We ran DFT (PBEsol) on Ni3Pd2 [R-3m] and found that its net moment is 0.5 μB/atom.
We ran HSE06 hybrid DFT on tetragonal Bi2Pd2O2Te [I4mm, #107] and found that its calculated band gap is 0.0 eV.